Computed values

[r2SCAN on HSE06 geometries] alpha-gallium(III) nitride, cadmium–manganese defect pair (Cd_Ga–Mn_Ga), charge 0, spin 3/2, about Cs symmetry, nucleus: N with 1 Mn at 1.79 Å, 2 Ga at 1.96 Å and 1 Cd at 2.26 Å, 1.79 Å from the atom with the most spin: quadrupole coupling eQVzz/h of ¹⁴N = 1.06 MHz, net spin on the atom (in its Voronoi cell) = -0.060 electrons
[r2SCAN on HSE06 geometries] wurtzite aluminum nitride (space group P63mc), germanium–silicon defect pair (Ge_Al–Si_Al), charge -1, spin 1/2, about Cs symmetry, nucleus: N with 4 Al at 1.87 to 1.91 Å, 3.39 Å from the atom with the most spin, mean of 2 alike (remark: this charge is never the stable one): quadrupole coupling eQVzz/h of ¹⁴N = -0.15 MHz, net spin on the atom (in its Voronoi cell) = 0.034 electrons
[r2SCAN on HSE06 geometries] hexagonal boron nitride, magnesium–nitrogen defect pair (Mg_B–N_B), at the measured lattice, charge 0, spin 1/2, about C1 symmetry, nucleus: N with 3 N at 1.31 to 1.41 Å, part of the defect and with the most spin: quadrupole coupling eQVzz/h of ¹⁴N = -5.73 MHz, net spin on the atom (in its Voronoi cell) = 0.421 electrons
[r2SCAN on HSE06 geometries] beta-Si3N4 (space group P63/m), Mg on Si's site next to P on Si's site, charge 0, spin 1/2, about C1 symmetry, nucleus: N with 3 Si at 1.73 to 1.75 Å, 2.75 Å from the atom with the most spin: quadrupole coupling eQVzz/h of ¹⁴N = -2.21 MHz, net spin on the atom (in its Voronoi cell) = 0.031 electrons